{"compound": "Ga2Se5", "space_group": "I4/m, #87", "method": "r2SCAN+rVV10", "formation energy from the elements [eV atom⁻¹]": -0.46}
{"compound": "MnRb2S2", "space_group": "Ibam, #72", "method": "r2SCAN+rVV10", "formation energy from the elements [eV atom⁻¹]": -1.34}
{"compound": "NaCsTe", "space_group": "P4/nmm, #129", "method": "r2SCAN+rVV10", "formation energy from the elements [eV atom⁻¹]": -1.24}
{"compound": "octalithium plumbate", "space_group": "R-3, #148", "method": "DFT-r2SCAN", "formation energy from the elements [eV atom⁻¹]": -1.85}
{"compound": "Cr4InAgSe8", "space_group": "F-43m, #216", "method": "DFT-r2SCAN", "formation energy from the elements [eV atom⁻¹]": -0.78}
{"compound": "CrGeSe3", "space_group": "R-3", "method": "r2SCAN+rVV10", "formation energy from the elements [eV atom⁻¹]": -0.58}
{"compound": "PbTlPSe4", "space_group": "Pna21, #33", "method": "r2SCAN+rVV10", "formation energy from the elements [eV atom⁻¹]": -0.42}
{"compound": "cubic antiperovskite Ca3GeO", "space_group": "Pm-3m, #221", "method": "DFT-r2SCAN", "formation energy from the elements [eV atom⁻¹]": -1.74}
{"compound": "lithium monophosphide", "space_group": "P21/c, #14", "method": "DFT-r2SCAN", "formation energy from the elements [eV atom⁻¹]": -0.61}
{"compound": "Cr4NiZnSe8", "space_group": "F-43m, #216", "method": "DFT-r2SCAN", "formation energy from the elements [eV atom⁻¹]": -0.78}
{"compound": "Al2InCsI8", "space_group": "R-3, #148", "method": "r2SCAN+rVV10", "formation energy from the elements [eV atom⁻¹]": -0.93}
{"compound": "CoSrTeO6", "space_group": "C2, #5", "method": "r2SCAN+U", "formation energy from the elements [eV atom⁻¹]": -1.71}
{"compound": "alpha-yttrium pyrosilicate", "space_group": "P-1, #2", "method": "DFT-r2SCAN", "formation energy from the elements [eV atom⁻¹]": -3.50}
{"compound": "potassium yttrium pentafluoride", "space_group": "Pnma, #62", "method": "DFT-r2SCAN", "formation energy from the elements [eV atom⁻¹]": -3.77}
{"compound": "MoSnO4", "space_group": "I41md, #109", "method": "DFT-r2SCAN", "formation energy from the elements [eV atom⁻¹]": -1.92}
{"compound": "AgCuGeSe3", "space_group": "Cc", "method": "DFT-r2SCAN", "formation energy from the elements [eV atom⁻¹]": -0.26}
{"compound": "SRO", "space_group": "P21/m, #11", "method": "DFT-r2SCAN", "formation energy from the elements [eV atom⁻¹]": -1.98}
{"compound": "K3As2Br9", "space_group": "P63/m, #176", "method": "r2SCAN+rVV10", "formation energy from the elements [eV atom⁻¹]": -1.14}
{"compound": "CoMgCaF6", "space_group": "P-31c, #163", "method": "r2SCAN+U", "formation energy from the elements [eV atom⁻¹]": -3.46}
{"compound": "Nb2SrO4", "space_group": "Pbcm, #57", "method": "DFT-r2SCAN", "formation energy from the elements [eV atom⁻¹]": -2.89}
{"compound": "Sc5AsS5", "space_group": "C2/m", "method": "DFT-r2SCAN", "formation energy from the elements [eV atom⁻¹]": -2.09}
{"compound": "yttrium scandate", "space_group": "P63cm, #185", "method": "DFT-r2SCAN", "formation energy from the elements [eV atom⁻¹]": -3.84}
{"compound": "W2NaRb3O8", "space_group": "P-3m1, #164", "method": "DFT-r2SCAN", "formation energy from the elements [eV atom⁻¹]": -2.36}
{"compound": "CoSc3C4", "space_group": "Immm, #71", "method": "DFT-r2SCAN", "formation energy from the elements [eV atom⁻¹]": -0.54}